Computed values

Zn2Sr2As3 (C2/m, monoclinic) by r2SCAN meta-GGA -> mean electron effective mass 0.28 m_e
BaAg2SiSe3S (P1) by r2SCAN+rVV10 -> mean electron effective mass 0.24 m_e
KRbGeSeS2 (C2/m, monoclinic) by r2SCAN+rVV10 -> mean electron effective mass 1.00 m_e
CaEuP2O7 (P-1) by r2SCAN meta-GGA -> mean electron effective mass 0.55 m_e
CdZn2B2O6 (P1, triclinic) by r2SCAN meta-GGA -> mean electron effective mass 0.42 m_e
Cs2ZrB2O6 (R-3m, rhombohedral) by r2SCAN+rVV10 -> mean electron effective mass 1.00 m_e
KLiS (P4/nmm) by r2SCAN meta-GGA -> mean electron effective mass 0.39 m_e
NaTlCaO3 (P21/m) by r2SCAN meta-GGA -> mean electron effective mass 0.34 m_e
RbSeF5 (Pnma, orthorhombic) by r2SCAN meta-GGA -> mean electron effective mass 1.30 m_e
AuSbOSe (P21, monoclinic) by r2SCAN meta-GGA -> mean electron effective mass 1.50 m_e
C15H23NO5 (P1, triclinic) by r2SCAN+rVV10 -> mean electron effective mass 4.70 m_e
HfZnK2O4 (I-4, tetragonal) by r2SCAN meta-GGA -> mean electron effective mass 0.50 m_e
Ba4TeSe3 (I4/mmm, tetragonal) by r2SCAN+rVV10 -> mean electron effective mass 0.41 m_e
TbSmGeCl2 (P3m1, trigonal) by r2SCAN+rVV10 -> mean electron effective mass 0.28 m_e
MnCoO4 (Pmc21, orthorhombic) by r2SCAN+U+rVV10 -> mean electron effective mass 1.40 m_e
MgCuF5 (Immm, orthorhombic) by r2SCAN meta-GGA -> mean electron effective mass 2.80 m_e
KNbO8P2 (P21/c, monoclinic) by r2SCAN meta-GGA -> mean electron effective mass 3.30 m_e
C4H2N2NiO5S (P21, monoclinic) by r2SCAN+rVV10 -> mean electron effective mass 15.00 m_e
NaPbO5As (C2/c, monoclinic) by r2SCAN meta-GGA -> mean electron effective mass 0.47 m_e
SnInF3 (P21/m, monoclinic) by r2SCAN+rVV10 -> mean electron effective mass 1.10 m_e
ScAsO4·H2O (P-1) by r2SCAN meta-GGA -> mean electron effective mass 2.40 m_e
IrCoSr2O6 (P-1, triclinic) by r2SCAN+U -> mean electron effective mass 3.20 m_e
LiAg2PdCl6 (P1) by r2SCAN meta-GGA -> mean electron effective mass 3.20 m_e
USc3S6 (P21/m, monoclinic) by r2SCAN meta-GGA -> mean electron effective mass 2.40 m_e
TaLaN3 (P1, triclinic) by r2SCAN meta-GGA -> mean electron effective mass 0.91 m_e
PbNa2GeCl6 (R3, rhombohedral) by r2SCAN+rVV10 -> mean electron effective mass 1.20 m_e
C9H12N2O3S (P-1, triclinic) by r2SCAN+rVV10 -> mean electron effective mass 7.60 m_e
Ag2LiAsO4 (I-4, tetragonal) by r2SCAN meta-GGA -> mean electron effective mass 0.39 m_e
UK2Sb2Se6 (C2/m, monoclinic) by r2SCAN+rVV10 -> mean electron effective mass 24.00 m_e
Sr2Sn(OH)8 (P21/c) by r2SCAN+rVV10 -> mean electron effective mass 0.45 m_e
BiAgCsBr6 (C2, monoclinic) by r2SCAN+rVV10 -> mean electron effective mass 15.00 m_e
LiK2RbH4 (Cmcm, orthorhombic) by r2SCAN meta-GGA -> mean electron effective mass 0.74 m_e